Task: estimate the DFT-PBE result for a (001)-oriented MgSiO3 surface (#12) (16.7 Å thin film).
Answer: calculated energy gap 2.66 eV
Measurements on bulk MgSiO3 (enstatite, Pbca) find a band gap of 8.8 eV (300 K, normal-incidence specular reflectance).

Q: What does HSE06@PBE give for a (010)-oriented GaAlN2 surface (#8) (4.8 Å thin film)?
A: The calculated energy gap is 2.77 eV.

Task: estimate the DFT-PBEsol result for a (100)-oriented Fe3Co2Ni surface (#65) (5.7 Å thin film).
Answer: calculated energy gap 0.00 eV

Task: estimate the DFT-PBE result for a (110)-oriented GeSiO4 surface (#109) (8.6 Å thin film).
Answer: calculated energy gap 3.08 eV

Task: estimate the HSEsol result for a (001)-oriented rutile SnO2 surface (8.0 Å thin film).
Answer: calculated energy gap 2.15 eV
In the lab, bulk SnO2 (rutile, P42/mnm) shows a band gap of 3.5 eV.

Q: What does PBE0@PBE give for the (10-10) surface of Mg4PBr5 (P-62m) (20.4 Å film)?
A: The calculated energy gap is 3.77 eV.

Task: estimate the DFT-r2SCAN result for a free-standing 2D crystal of TaPtS3Te.
Answer: calculated energy gap 0.00 eV

Task: estimate the LAK result for a (11-20)-oriented ScTlSe2 surface (#166) (7.8 Å thin film).
Answer: calculated energy gap 1.64 eV

Q: What does HSE06@PBE give for wurtzite AlAs (P63mc)?
A: The calculated energy gap is 2.38 eV.
In the lab, AlAs (F-43m) shows a band gap of 2.16 eV (298 K).

Task: estimate the DFT-PBE result for In3AlGa2N6 (Cm).
Answer: calculated energy gap 0.53 eV

Task: estimate the DFT (LDA) result for a free-standing 2D crystal of ZnGeBr6 (#146) (3-layer).
Answer: calculated energy gap 1.24 eV

Q: What does DFT-PBE give for Al2GaAs3 (#1)?
A: The calculated energy gap is 1.08 eV.

Q: What does DFT-r2SCAN give for a free-standing 2D crystal of MgSn3O4 (#107) (2-layer)?
A: The calculated energy gap is 1.81 eV.

Task: estimate the DFT-PBEsol result for AlB2P2As (P3m1).
Answer: calculated energy gap 0.00 eV

Task: estimate the vdW-DF2 result for matlockite-type SrFCl (#129).
Answer: calculated energy gap 6.12 eV

Task: estimate the HSE06@PBE result for alpha-quartz SiO2 (#154).
Answer: calculated energy gap 7.69 eV
Experiment gives SiO2 (P3221) a band gap of 9.0 eV (quartz, approximate).

Q: What does PBE+D3(BJ) give for a (010)-oriented Mg3ZnO4 surface (#12) (4.5 Å thin film)?
A: The calculated energy gap is 0.47 eV.

Q: What does DFT-HSE06 give for a (010)-oriented löllingite-type RuAs2 surface (9.3 Å thin film) (remark: doubtful: the step to a band edge, which was taken from another method's bands, may not hold here)?
A: The calculated energy gap is 0.22 eV.
Experiment gives bulk RuAs2 (Pnnm) a band gap of 0.8 eV.

Task: estimate the DFT (LDA) result for CsRb3I2Br2 (#139).
Answer: calculated energy gap 3.46 eV

Task: estimate the PBE0@PBE result for CsLaNF (#160).
Answer: calculated energy gap 3.25 eV

Task: estimate the vdW-DF-cx result for a (100)-oriented SiGe surface (#51) (film thickness: 7.9 Å, termination: H).
Answer: calculated energy gap 1.37 eV
When Si0.5Ge0.5 (alloy, amorphous) is measured, the optical gap is 1.43 eV (film, hydrogenated a-Si,Ge:H, about 50 at.% Ge, magnetron sputtered, Tauc plot).

Q: What does HSE06@PBE give for a (110)-oriented beta-SiC surface (film thickness: 15.5 Å, termination: H)?
A: The calculated energy gap is 2.62 eV.
Experimentally, bulk SiC (beta, F-43m) has a band gap of 2.4 eV.

Q: What does WC give for In3GaPSb3 (#38)?
A: The calculated energy gap is 0.00 eV.

Q: What does HSEsol give for a free-standing 2D crystal of Bi3SbSe2Te4 (#8) (2-layer)?
A: The calculated energy gap is 0.74 eV.